PBEsol + Landauer transport predicts that the asymmetric 48.9° grain boundary (1 -4 0)/(-10 -2 7) (Σ51) in bcc Ta (remark: the same calculation in r2SCAN missed its lab check; a lower structure may exist; may depend on the cell's size; a form of nearly equal energy has another resistance) has an area-specific resistance of 1.05 fΩ m², an average probability that an electron coming from the (1 $\bar{4}$ 0) grain is reflected of 65.7 %, an average probability that an electron coming from the ($\bar{1}$0 $\bar{2}$ 7) grain is reflected of 64.9 % and an area-normalised Landauer conductance, G/A of 0.6208 ×10¹⁵ S/m².

PBEsol + Landauer transport predicts that the Σ51 (551)[1-10] symmetric tilt grain boundary in fcc Rh (remark: the same calculation in r2SCAN missed its lab check) has an area-specific resistance of 0.418 fΩ m², a ⟨R⟩, average electron reflection probability of 48.9 % and an area-normalised Landauer conductance, G/A of 1.169 ×10¹⁵ S/m².

r²SCAN + Landauer transport predicts that the B20 CoSi(001) / 4 atomic planes of hcp Ru(0001) / B20 CoSi(001) junction (stack listed bottom to top, 5:15:5 surface unit cells, maximum strain 1.7%, twist between close-packed rows of successive crystals 3° then 3°) (remark: this method missed its lab check on sharp joins of pure metals; an idealized interface; sensitive to the cell, as the crystal has few channels) has an area-specific resistance of 49.9 fΩ m², a ⟨R⟩, average electron reflection probability of 76.5 % and an area-normalised Landauer conductance, G/A of 0.01533 ×10¹⁵ S/m².

r²SCAN + Landauer transport gives the Σ5 (430)/(100)[001] asymmetric tilt grain boundary in fcc Au (remark: this method missed its lab check) an area-specific resistance of 0.279 fΩ m², an average probability that an electron coming from the (430) grain is reflected of 21.2 %, an average probability that an electron coming from the (100) grain is reflected of 18.4 % and an area-normalised Landauer conductance, G/A of 0.7084 ×10¹⁵ S/m².

r²SCAN + Landauer transport predicts that the Σ29 (423)[11-2] symmetric tilt grain boundary in fluorite CoSi2 (remark: this method missed its lab check on pure metals' clean boundaries) has an area-specific resistance of 1.85 fΩ m², a ⟨R⟩, average electron reflection probability of 60.1 % and an area-normalised Landauer conductance, G/A of 0.3254 ×10¹⁵ S/m².

LAK + Landauer transport predicts that the bcc Mo(110) / CsCl-type ScAl(110) junction (listed from the bottom up, matched at 9:4 surface cells, strained by up to 0.4%, each crystal's close-packed rows turned from the last one's by 19°) (remark: the same calculation in r2SCAN missed its lab check on sharp joins of pure metals; an idealized interface) has an area-specific resistance of 3.47 fΩ m², a mean electron reflectance for upward incidence from the lower Mo of 82.6 %, a mean reflection probability, electrons incident from upper ScAl of 49.2 % and an area-normalised Landauer conductance, G/A of 0.1901 ×10¹⁵ S/m².

PBEsol + Landauer transport predicts that the Σ51 (117)[1-10] symmetric tilt grain boundary in bcc W (remark: the same calculation in r2SCAN missed its lab check) has an area-specific resistance of 1.01 fΩ m², a ⟨R⟩, average electron reflection probability of 49.1 % and an area-normalised Landauer conductance, G/A of 0.4881 ×10¹⁵ S/m².

PBEsol + Landauer transport predicts that the Σ67 (337)[1-10] symmetric tilt grain boundary in rock-salt ZrN (remark: the same calculation in r2SCAN missed its lab check on pure metals' clean boundaries; a lower structure may exist) has an area-specific resistance of 2.00 fΩ m², a ⟨R⟩, average electron reflection probability of 69.3 % and an area-normalised Landauer conductance, G/A of 0.3461 ×10¹⁵ S/m².

PBEsol with spin–orbit coupling + Landauer transport predicts that the bcc Mo(110) / D022 Al3Hf(112) junction (bottom-to-top order, commensurate at 12:3 surface unit cells, ≤0.8% strain, close-packed directions aligned) (remark: the same calculation in r2SCAN missed its lab check on sharp joins of pure metals; an idealized interface) has an area-specific resistance of 1.81 fΩ m², a mean electron reflectance for upward incidence from the lower Mo of 73.8 %, a mean reflection probability, electrons incident from upper Al$_{3}$Hf of 36.5 % and an area-normalised Landauer conductance, G/A of 0.3043 ×10¹⁵ S/m².

r²SCAN + Landauer transport gives the Σ21 (541)[-111] symmetric tilt grain boundary in rock-salt TiN (remark: this method missed its lab check on pure metals' clean boundaries; may not be converged) an area-specific resistance of 0.797 fΩ m², a ⟨R⟩, average electron reflection probability of 50.3 % and an area-normalised Landauer conductance, G/A of 0.6309 ×10¹⁵ S/m².

LAK + Landauer transport predicts that the fcc-Ir(111)/C40-TaSi$_{2}$(0001) interface (bottom-to-top order, commensurate at 3:1 surface unit cells, ≤0.7% strain, close-packed directions aligned) (remark: the same calculation in r2SCAN missed its lab check on sharp joins of pure metals; an idealized interface) has an area-specific resistance of 2.43 fΩ m², a mean electron reflectance for upward incidence from the lower Ir of 87.0 %, a mean reflection probability, electrons incident from upper TaSi$_{2}$ of 29.9 % and an area-normalised Landauer conductance, G/A of 0.2401 ×10¹⁵ S/m².

r²SCAN + Landauer transport gives the fcc Cu(111) / Si-terminated fluorite CoSi2(111) junction (stacking from bottom to top, 7:3 coincidence cell, strain ≤ 1.4%, close-packed rows rotated by 11° from one crystal to the next) (remark: this method missed its lab check on sharp joins of pure metals; an idealized interface) an area-specific resistance of 1.77 fΩ m², a mean electron reflectance for upward incidence from the lower Cu of 68.5 %, a mean reflection probability, electrons incident from upper CoSi$_{2}$ of 56.8 % and an area-normalised Landauer conductance, G/A of 0.3531 ×10¹⁵ S/m².

LAK + Landauer transport predicts that the bcc-Mo(110)/fcc-Cu(111) interface at an interfacial Cl coverage of 7.8 atoms nm⁻² (stacking from bottom to top, 11:14 coincidence cell, strain ≤ 1.7%, close-packed rows rotated by 4° from one crystal to the next) (remark: the same calculation in r2SCAN missed its lab check on sharp joins of pure metals; an idealized interface) has an area-specific resistance of 2.11 fΩ m², a mean electron reflectance for upward incidence from the lower Mo of 69.8 %, an average electron reflection coefficient, incident from the top Cu of 70.2 % and an area-normalised Landauer conductance, G/A of 0.3322 ×10¹⁵ S/m².

LDA + Landauer transport gives the MnP-type NiSi(010) / 4 atomic planes of hcp Ti(0001) / MnP-type NiSi(010) junction (stack listed bottom to top, 1:4:1 surface unit cells, maximum strain 3.4%, twist between close-packed rows of successive crystals 13° then 13°) (remark: the same calculation in r2SCAN missed its lab check on sharp joins of pure metals; an idealized interface; a layer is distorted or partly rebuilt; its magnetic state is unsure) an area-specific resistance of 3.19 fΩ m², a ⟨R⟩, average electron reflection probability of 65.5 % and an area-normalised Landauer conductance, G/A of 0.2052 ×10¹⁵ S/m².

PBEsol with spin–orbit coupling + Landauer transport gives the all-(111) fcc Ir/rock-salt TaN/fcc Ir junction with 7 atomic planes of N-terminated TaN (bottom layer first, near-coincidence cell with 4, 3 and 4 surface unit cells, strain no more than 0.7%, twist angles between neighbouring crystals' close-packed directions θ$_{1}$ = 30°, θ$_{2}$ = 30°, leads mutually twinned) (remark: the same calculation in r2SCAN missed its lab check on sharp joins of pure metals; an idealized interface; a lower structure may exist) an area-specific resistance of 2.67 fΩ m², a ⟨R⟩, average electron reflection probability of 83.0 % and an area-normalised Landauer conductance, G/A of 0.3107 ×10¹⁵ S/m².

r²SCAN + Landauer transport predicts that the Σ5 (310)[001] symmetric tilt grain boundary in bcc Mo (remark: this method missed its lab check) has an area-specific resistance of 0.666 fΩ m², a ⟨R⟩, average electron reflection probability of 45.0 % and an area-normalised Landauer conductance, G/A of 0.6756 ×10¹⁵ S/m².

LAK + Landauer transport gives the asymmetric 25.3° tilt grain boundary about [0001], (1 -1 0 0)/(7 -4 -3 0) in hcp Ru (remark: the same calculation in r2SCAN missed its lab check) an area-specific resistance of 0.857 fΩ m², an average probability that an electron coming from the (1 $\bar{1}$ 0 0) grain is reflected of 54.2 %, an average probability that an electron coming from the (7 $\bar{4}$ $\bar{3}$ 0) grain is reflected of 56.4 % and an area-normalised Landauer conductance, G/A of 0.6450 ×10¹⁵ S/m².

PBEsol + Landauer transport gives the Σ19 (331)[1-10] symmetric tilt grain boundary in bcc Nb (remark: the same calculation in r2SCAN missed its lab check) an area-specific resistance of 0.603 fΩ m², a ⟨R⟩, average electron reflection probability of 53.2 % and an area-normalised Landauer conductance, G/A of 0.8814 ×10¹⁵ S/m².

PBEsol + Landauer transport gives the C54 TiSi2(001) / about 10 Å of melt-quenched TaN / C54 TiSi2(001) junction (the lowest in energy of 3 small samples, listed from the bottom up, close-packed rows parallel, with a the shortest axis and c the longest) (remark: the same calculation in r2SCAN missed its lab check on sharp joins of pure metals; a learned potential made the glass) an area-specific resistance of 6.12 fΩ m², a ⟨R⟩, average electron reflection probability of 76.7 % and an area-normalised Landauer conductance, G/A of 0.1253 ×10¹⁵ S/m².

PBEsol + Landauer transport predicts that the fcc Cu(111)/Ir(111) bimetal junction with fcc Ir (lowest-energy of 3 small configurations, bottom to top, 13:12 surface-cell matching, strain up to 1.7%, close-packed rows rotated 16° between crystals, ~25% of atoms randomly swapped between the two interface planes) (remark: the same calculation in r2SCAN missed its lab check on sharp joins of pure metals; the mixing is imposed, and needn't be stable) has an area-specific resistance of 0.673 fΩ m², a mean electron reflectance for upward incidence from the lower Cu of 34.5 %, an average electron reflection coefficient, incident from the top Ir of 63.4 % and an area-normalised Landauer conductance, G/A of 0.7267 ×10¹⁵ S/m².

PBEsol + Landauer transport gives the Σ25 (710)[001] symmetric tilt grain boundary in fcc Ir (remark: the same calculation in r2SCAN missed its lab check) an area-specific resistance of 0.428 fΩ m², a ⟨R⟩, average electron reflection probability of 46.7 % and an area-normalised Landauer conductance, G/A of 1.092 ×10¹⁵ S/m².

PBEsol + Landauer transport predicts that the [1$\bar{1}$0]-tilt symmetric (113) grain boundary in WSi$_{2}$ (C11b structure) (remark: the same calculation in r2SCAN missed its lab check on pure metals' clean boundaries; sensitive to the cell, as the crystal has few channels) has an area-specific resistance of 20.6 fΩ m², a ⟨R⟩, average electron reflection probability of 77.3 % and an area-normalised Landauer conductance, G/A of 0.03744 ×10¹⁵ S/m².

PBEsol + Landauer transport gives the rock-salt TaC(001) / bcc Mo(110) junction (listed from the bottom up, matched at 5:7 surface cells, strained by up to 0.6%, each crystal's close-packed rows turned from the last one's by 9°) (remark: the same calculation in r2SCAN missed its lab check on sharp joins of pure metals; an idealized interface) an area-specific resistance of 1.48 fΩ m², an average electron backscattering probability at the interface for incidence from the lower TaC of 55.6 %, an average electron reflection coefficient, incident from the top Mo of 65.8 % and an area-normalised Landauer conductance, G/A of 0.4091 ×10¹⁵ S/m².

r²SCAN + Landauer transport gives the asymmetric 76° grain boundary (-1 -5 2)/(-1 1 0) in C49 ZrSi2 (remark: this method missed its lab check on pure metals' clean boundaries) an area-specific resistance of 4.57 fΩ m², an average probability that an electron coming from the ($\bar{1}$ $\bar{5}$ 2) grain is reflected of 60.9 %, an average probability that an electron coming from the ($\bar{1}$ 1 0) grain is reflected of 58.5 % and an area-normalised Landauer conductance, G/A of 0.1307 ×10¹⁵ S/m².

PBEsol + Landauer transport predicts that the interface between two C11b MoSi$_{2}$(110) slabs with an interlayer of 7.1 H atoms per nm² (stacking from bottom to top, close-packed rows parallel) (remark: the same calculation in r2SCAN missed its lab check on sharp joins of pure metals; an idealized interface; sensitive to the cell, as the crystal has few channels; a lower structure may exist) has an area-specific resistance of 12.9 fΩ m², a ⟨R⟩, average electron reflection probability of 61.1 % and an area-normalised Landauer conductance, G/A of 0.04717 ×10¹⁵ S/m².

LAK + Landauer transport predicts that the Σ57 (445)[1-10] symmetric tilt grain boundary in CsCl-type RuAl (remark: the same calculation in r2SCAN missed its lab check on pure metals' clean boundaries) has an area-specific resistance of 1.48 fΩ m², a ⟨R⟩, average electron reflection probability of 67.3 % and an area-normalised Landauer conductance, G/A of 0.4543 ×10¹⁵ S/m².

r²SCAN + Landauer transport gives the asymmetric 45° grain boundary (-2 0 1)/(-9 1 2) in θ-CuAl2 (remark: this method missed its lab check on pure metals' clean boundaries) an area-specific resistance of 0.927 fΩ m², an average probability that an electron coming from the ($\bar{2}$ 0 1) grain is reflected of 46.6 %, an average probability that an electron coming from the ($\bar{9}$ 1 2) grain is reflected of 46.1 % and an area-normalised Landauer conductance, G/A of 0.5004 ×10¹⁵ S/m².

r²SCAN + Landauer transport predicts that the Σ11 (332)[1-10] symmetric tilt grain boundary in CsCl-type NiAl (remark: this method missed its lab check on pure metals' clean boundaries) has an area-specific resistance of 0.798 fΩ m², a ⟨R⟩, average electron reflection probability of 46.1 % and an area-normalised Landauer conductance, G/A of 0.5774 ×10¹⁵ S/m².

r²SCAN + Landauer transport predicts that the Σ7 (21-30) twin boundary in WC-type WC (remark: this method missed its lab check on pure metals' clean boundaries) has an area-specific resistance of 13.8 fΩ m², a ⟨R⟩, average electron reflection probability of 78.8 % and an area-normalised Landauer conductance, G/A of 0.05724 ×10¹⁵ S/m².

r²SCAN + Landauer transport gives the junction of (110)-oriented bcc tantalum with (0001)-oriented hcp ruthenium (lowest-energy of 3 small configurations, bottom to top, 9:11 surface-cell matching, strain up to 0.1%, close-packed rows rotated 5° between crystals, ~50% of atoms randomly swapped between the two interface planes) (remark: this method missed its lab check on sharp joins of pure metals; the mixing is imposed, and needn't be stable; may not be converged) an area-specific resistance of 0.987 fΩ m², a mean electron reflectance for upward incidence from the lower Ta of 62.9 %, an average electron reflection coefficient, incident from the top Ru of 62.4 % and an area-normalised Landauer conductance, G/A of 0.6348 ×10¹⁵ S/m².

PBEsol + Landauer transport predicts that the Σ75 (7-51)[11-2] symmetric tilt grain boundary in fcc Ag (remark: the same calculation in r2SCAN missed its lab check; a lower structure may exist) has an area-specific resistance of 0.0734 fΩ m², a ⟨R⟩, average electron reflection probability of 6.17 % and an area-normalised Landauer conductance, G/A of 0.8407 ×10¹⁵ S/m².

r²SCAN + Landauer transport predicts that the bcc Mo(110) / about 10 Å of melt-quenched Ta / bcc Mo(110) junction (mean of 2 small samples, listed from the bottom up, close-packed rows parallel) (remark: this method missed its lab check on sharp joins of pure metals; a learned potential made the glass; the film has at least partly crystallized) has an area-specific resistance of 1.34 fΩ m².